Computed values

We ran optB88-vdW on Rb$_3$Cl$_2$Br [P$\bar{3}$m1] and found that its C13 is 14.87 GPa, its C33 is 31.76 GPa, its C44 is 15.43 GPa, its Poisson's ratio (Voigt–Reuss–Hill average) is 0.255, its polycrystalline longitudinal sound velocity is 3.244 km s⁻¹ and its speed of sound (shear waves, polycrystal) is 1.859 km s⁻¹.
We ran PBEsol on RuNiCu [I4mm] and found that its C13 is 191.6 GPa, its C33 is 270.9 GPa, its C44 is 135.6 GPa, its orientationally averaged unscreened plasma frequency is 5.507 eV, its Drude ħω_p (ab-plane component) is 5.894 eV and its Drude plasma frequency for light polarized along c is 4.634 eV.
We ran r2SCAN on In2AlP2As [P3m1] and found that its C13 is 38.33 GPa, its C33 is 139.4 GPa, its C44 is 32.24 GPa, its Poisson's ratio (Voigt–Reuss–Hill average) is 0.277, its Vickers hardness H$_V$ from an empirical formula is 5.549 GPa and its polycrystalline longitudinal sound velocity is 5.209 km s⁻¹.
When Ga$_3$PAs$_2$ [P3m1] (on the lattice of Al3PAs2) is calculated with PBE, the C13 is 30.73 GPa, the C33 is 142.0 GPa, the C44 is 39.30 GPa, the Poisson's ratio (Voigt–Reuss–Hill average) is 0.232, the polycrystalline longitudinal sound velocity is 5.149 km s⁻¹ and the speed of sound (shear waves, polycrystal) is 3.042 km s⁻¹.
We ran PBE on wurtzite BP [P63mc] and found that its C13 is 23.61 GPa, its C33 is 449.6 GPa, its C44 is 134.1 GPa, its Poisson's ratio (Voigt–Reuss–Hill average) is 0.125, its Vickers hardness H$_V$ from an empirical formula is 24.50 GPa and its polycrystalline longitudinal sound velocity is 11.33 km s⁻¹. In the lab, BP (F-43m) shows a Poisson's ratio of 0.19 and a Vickers hardness of 33 GPa (indentation).
When D022 tantalum trialuminide [I4/mmm] is calculated with PBEsol, the C13 is 59.41 GPa, the C33 is 290.6 GPa, the C44 is 109.9 GPa, the Poisson's ratio (Voigt–Reuss–Hill average) is 0.188, the polycrystalline longitudinal sound velocity is 6.398 km s⁻¹ and the speed of sound (shear waves, polycrystal) is 3.965 km s⁻¹.
When Ga$_2$CS [R3m] is calculated with PBE, the C13 is 27.33 GPa, the C33 is 101.2 GPa, the C44 is 32.53 GPa, the Poisson's ratio (Voigt–Reuss–Hill average) is 0.229, the polycrystalline longitudinal sound velocity is 5.542 km s⁻¹ and the speed of sound (shear waves, polycrystal) is 3.286 km s⁻¹.
We ran PBEsol on ScGaAl$_2$N$_4$ [P$\bar{4}$2m] and found that its C13 is 151.3 GPa, its C33 is 243.8 GPa, its C44 is 109.5 GPa, its Poisson's ratio (Voigt–Reuss–Hill average) is 0.313, its polycrystalline longitudinal sound velocity is 8.389 km s⁻¹ and its speed of sound (shear waves, polycrystal) is 4.376 km s⁻¹.